Simulation summary

* NbRh/a-ZrO<sub>2</sub> interface: r2SCAN (remark: a learned potential made the glass) work function Φ of the detached electrode 4.07 eV, unrelaxed work of separation 3.00 J m-2
* C2/m SrBi2O4(100) on P63mc BeO(11-20): r2SCAN+rVV10 interfacial work of separation 0.409 J m-2, shortest interatomic distance across the interface 1.74 Å, dipole potential step across the interface -1.18 eV
* 2D heterostructure MoTeS/WSeTe: r2SCAN+rVV10 with HSE06 band edges (remark: unreliable, as it has next to no gap) conduction band offset E<sub>c</sub>(MoTeS) − E<sub>c</sub>(WSeTe) -1.29 eV
* tetragonal SrS<sub>2</sub> (001)/tetragonal BiOCl (001): r2SCAN+rVV10 interfacial work of separation 0.314 J m-2, shortest interatomic distance across the interface 3.11 Å, dipole potential step across the interface -0.0915 eV
* cubic NbC (100)/delafossite PtCoO<sub>2</sub> (11-20): r2SCAN+rVV10 interfacial work of separation 2.18 J m-2, shortest interatomic distance across the interface 2.14 Å, CPD -1.18 eV
* AlAs0.25Sb0.75/Al0.875Ga0.125Sb on GaSb(001): HSE06 + spin-orbit coupling conduction band offset E<sub>c</sub>(Al<sub>0.875</sub>Ga<sub>0.125</sub>Sb) − E<sub>c</sub>(AlAs<sub>0.25</sub>Sb<sub>0.75</sub>) 0.180 eV, valence band offset E<sub>v</sub>(AlAs<sub>0.25</sub>Sb<sub>0.75</sub>) − E<sub>v</sub>(Al<sub>0.875</sub>Ga<sub>0.125</sub>Sb) -0.167 eV, calculated band gap of AlAs<sub>0.25</sub>Sb<sub>0.75</sub> 1.38 eV, calculated band gap of Al<sub>0.875</sub>Ga<sub>0.125</sub>Sb 1.39 eV
* cubic Cu<sub>3</sub>NbS<sub>4</sub> (110) on tetragonal CuInS<sub>2</sub> (110): r2SCAN+rVV10 with HSE06 band edges valence band offset E<sub>v</sub>(Cu<sub>3</sub>NbS<sub>4</sub>) − E<sub>v</sub>(CuInS<sub>2</sub>) -0.0996 eV, conduction band offset E<sub>c</sub>(Cu<sub>3</sub>NbS<sub>4</sub>) − E<sub>c</sub>(CuInS<sub>2</sub>) 1.29 eV
* Mo (111)/ML MoSi<sub>2</sub>N<sub>4</sub>: r2SCAN+rVV10 with HSE06 band edges (remark: this method failed a lab check: a barrier's change between two contacts, against spectra) Schottky barrier Φ<sub>n</sub> -0.0126 eV, Schottky barrier Φ<sub>p</sub> 2.39 eV
* cubic SrS (100) on cubic CsF (100): r2SCAN+rVV10 with HSE06 band edges valence band offset E<sub>v</sub>(SrS) − E<sub>v</sub>(CsF) 4.45 eV, conduction band offset E<sub>c</sub>(SrS) − E<sub>c</sub>(CsF) 0.517 eV
* Sc (10-10)/ML MoTe<sub>2</sub>: r2SCAN+rVV10 unrelaxed work of separation W<sub>sep</sub> 1.64 J m-2, interfacial separation d<sub>int</sub> 2.19 Å, WF of the contact 3.70 eV, vacuum-level shift ΔE<sub>vac</sub> upon sheet adsorption 0.632 eV
* cubic Cs<sub>2</sub>GeF<sub>6</sub> (110) on trigonal Te (10-10): r2SCAN+rVV10 with HSE06 band edges valence band offset E<sub>v</sub>(Cs<sub>2</sub>GeF<sub>6</sub>) − E<sub>v</sub>(Te) -5.54 eV, conduction band offset E<sub>c</sub>(Cs<sub>2</sub>GeF<sub>6</sub>) − E<sub>c</sub>(Te) 2.84 eV
* GaAs/Zn<sub>0.6875</sub>Cd<sub>0.3125</sub>S heterojunction, pseudomorphic on GaAs(110): HSE06 + spin-orbit coupling valence band offset E<sub>v</sub>(GaAs) − E<sub>v</sub>(Zn<sub>0.6875</sub>Cd<sub>0.3125</sub>S) 1.45 eV, calculated band gap of GaAs 1.30 eV, calculated band gap of Zn<sub>0.6875</sub>Cd<sub>0.3125</sub>S 2.57 eV
* tetragonal SrS<sub>2</sub> (112) on tetragonal Ga<sub>2</sub>AsP (001) [zincblende (100)]: r2SCAN+rVV10 with HSE06 band edges valence band offset E<sub>v</sub>(SrS<sub>2</sub>) − E<sub>v</sub>(Ga<sub>2</sub>AsP) -0.372 eV, conduction band offset E<sub>c</sub>(SrS<sub>2</sub>) − E<sub>c</sub>(Ga<sub>2</sub>AsP) 0.244 eV
* defect chalcopyrite ZnAl<sub>2</sub>Se<sub>4</sub> (100) on kesterite Cu<sub>2</sub>ZnSnS<sub>4</sub> (100), fit 2: r2SCAN+rVV10 with HSE06 band edges valence band offset E<sub>v</sub>(ZnAl<sub>2</sub>Se<sub>4</sub>) − E<sub>v</sub>(Cu<sub>2</sub>ZnSnS<sub>4</sub>) -0.759 eV, conduction band offset E<sub>c</sub>(ZnAl<sub>2</sub>Se<sub>4</sub>) − E<sub>c</sub>(Cu<sub>2</sub>ZnSnS<sub>4</sub>) 1.14 eV
* fcc Pt (110)/tetragonal ZnCN<sub>2</sub> (110): r2SCAN+rVV10 (remark: this method failed a lab check: work of separation) interfacial work of separation 1.18 J m-2
* orthorhombic NiSi (111)/CaFe2O4-type SrIn<sub>2</sub>O<sub>4</sub> (100), fit 2: r2SCAN+rVV10 (remark: this method failed a lab check: work of separation) interfacial work of separation 2.82 J m-2
* 2D heterostructure PtSeS/HgI<sub>2</sub>: r2SCAN+rVV10 interlayer binding energy 10.5 meV Å⁻², interface spacing 3.51 Å, interlayer dipole step 0.0916 eV
* thortveitite-type Ca<sub>2</sub>As<sub>2</sub>O<sub>7</sub> in #12: an estimate of the branch point (r2SCAN) charge neutrality level (CNL) measured from the top of the valence band 3.20 eV
* Pb2(SO4)F2 in C2/c: an optimally tuned hybrid with spin-orbit coupling calculated E<sub>g</sub> 5.69 eV
* BaTa2Nb2O6 in P4/mmm: r2SCAN adhesion work on the Ag(111) surface (r2SCAN meta-GGA) 0.81 J m-2, ratio of work of adhesion to work of cohesion for the interface with Ag(111) (DFT-r2SCAN) 0.45
* P42/nmc ZrO2(101) on Fm-3m HfO2(111): r2SCAN+rVV10 with HSE06 band edges valence band offset E<sub>v</sub>(ZrO<sub>2</sub>) − E<sub>v</sub>(HfO<sub>2</sub>) -0.691 eV, conduction band offset E<sub>c</sub>(ZrO<sub>2</sub>) − E<sub>c</sub>(HfO<sub>2</sub>) -0.431 eV
* cubic RbI (110)/TiO<sub>2</sub> (110) [P4<sub>2</sub>/mnm]: r2SCAN+rVV10 interfacial work of separation 0.300 J m-2, shortest interatomic distance across the interface 2.73 Å, dipole potential step across the interface -0.376 eV
* rhombohedral CuRhO<sub>2</sub> (01-12) on orthorhombic PdSe<sub>2</sub> (001): r2SCAN+rVV10 with HSE06 band edges valence band offset E<sub>v</sub>(CuRhO<sub>2</sub>) − E<sub>v</sub>(PdSe<sub>2</sub>) -0.639 eV
* orthorhombic CaTiO<sub>3</sub> (010) on trigonal BaMg<sub>2</sub>As<sub>2</sub> (0001): r2SCAN+rVV10 with HSE06 band edges valence band offset E<sub>v</sub>(CaTiO<sub>3</sub>) − E<sub>v</sub>(BaMg<sub>2</sub>As<sub>2</sub>) -3.20 eV, conduction band offset E<sub>c</sub>(CaTiO<sub>3</sub>) − E<sub>c</sub>(BaMg<sub>2</sub>As<sub>2</sub>) -0.851 eV
* bcc Nb (110)/cubic KTaO<sub>3</sub> (110): r2SCAN+rVV10 shortest interatomic distance across the interface 2.09 Å, dipole potential step across the interface 0.719 eV
* AlAs/AlP on GaAs0.5P0.5(110): HSE06 + spin-orbit coupling conduction band offset E<sub>c</sub>(AlP) − E<sub>c</sub>(AlAs) -0.140 eV, valence band offset E<sub>v</sub>(AlAs) − E<sub>v</sub>(AlP) 0.612 eV, calculated band gap of AlAs 1.70 eV, calculated band gap of AlP 2.17 eV
* Os on ZnS(110): r2SCAN with HSE06 band edges (remark: this method failed a lab check: a barrier's change between two contacts on one III–V crystal; this method failed a lab check: a barrier's change between two nitrides or other such compounds on Si or Ge) Schottky barrier Φ<sub>n</sub> 1.18 eV, Schottky barrier Φ<sub>p</sub> 2.18 eV
* P63mc CdSe(0001)A on R-3 NiTiO3(0001): r2SCAN+rVV10 interfacial work of separation 0.866 J m-2, shortest interatomic distance across the interface 2.33 Å, dipole potential step across the interface 0.249 eV
* Rh (111) coating on fluorite-type CaF<sub>2</sub> (111): r2SCAN+rVV10 equilibrium interface separation d<sub>eq</sub> 2.51 Å
* δ-Ni<sub>2</sub>Si (100)/cubic CsH (100): r2SCAN+rVV10 shortest interatomic distance across the interface 1.54 Å, dipole potential step across the interface 3.57 eV
* P63/mmc Re(0001) on R-3 CaSnO3(0001): r2SCAN+rVV10 (remark: this method failed a lab check: work of separation) interfacial work of separation 0.801 J m-2
* Ba<sub>3</sub>Sb<sub>2</sub>O<sub>8</sub> in #166: r2SCAN epitaxial strain on 4H-SiC(0001) at the optimal symmetry-conserving lattice match 1.4 %, minimum matching area on 4H-SiC(0001) within 2% lattice mismatch 33 Å², misfit strain for the best simple symmetry-preserving match to 4H-SiC(0001) 1.4 %, strain ε of the best simple epitaxial fit to 4H-SiC(0001) 1.4 %